crystal & case & theory & remark & result \\
\hline
a-SiO2 with an OH site density of 4.1 sites/nm² & reaction O-[C3H9Si]* + ZnEt2 → O-ZnEt* + [C3H9Si]Et (ZnEt2 = diethylzinc) at a full inhibitor layer of (dimethylamino)trimethylsilane (bound by SiMe3(NMe2) + H* → SiC3H9* + C2H7N; 2.8 per nm²), less one molecule per cell,, A = 1.45 nm², P = 10 Pa & transition-state theory on rev-vdW-DF2//r2SCAN+rVV10 & not checked against measurements; one patch of a glass that a learned potential made; the slab has a lower form; with estimated vibrations & decadic logarithm of the rate coefficient in s⁻¹ for reaction out of the adsorbed state at 250 °C -10.1 \\
bare W(110) surface & reaction MoCl5 → MoCl4* + Cl* at a full inhibitor layer of benzaldehyde (bound by benzaldehyde → C7H5O* + ½ H2; 2.0 per nm²), A = 1.48 nm², P = 10 Pa & transition-state theory on optB88-vdW//r2SCAN+rVV10 & not checked against measurements; an unconfirmed saddle; other bonds change too; the inhibitors move aside, over an unknown barrier; with estimated vibrations & decadic logarithm of the rate coefficient in s⁻¹ for reaction out of the adsorbed state at 400 °C 2.0 \\
a-HfO2 with an OH site density of 6.7 sites/nm² & reaction SiH4 → SiH3* + H*, A = 1.19 nm², P = 10 Pa & transition-state theory on HSE06-D3(BJ)//r2SCAN+rVV10 & r2SCAN+rVV10 missed its lab check on sticking probabilities; a higher saddle may lie on the way; one patch of a glass that a learned potential made; other bonds change too; the saddle covers only part of the step; with estimated vibrations & decadic logarithm of the rate coefficient in s⁻¹ for reaction out of the adsorbed state at 250 °C 4.2 \\
(0001) surface of β-Si3N4 with 6.0 OH and 6.0 NH groups per square nanometre & reaction BuSH → SBu* + H* (by S-H scission, opening one of the surface's Si-N bonds; BuSH = butanethiol), A = 1.50 nm², P = 10 Pa & transition-state theory on ωB97M-V//r2SCAN+rVV10 & r2SCAN+rVV10 missed its lab check on sticking probabilities; a higher saddle may lie on the way; a lower path may exist; the slab has a lower form; with estimated vibrations & decadic logarithm of the rate coefficient in s⁻¹ for reaction out of the adsorbed state at 250 °C -12.9 \\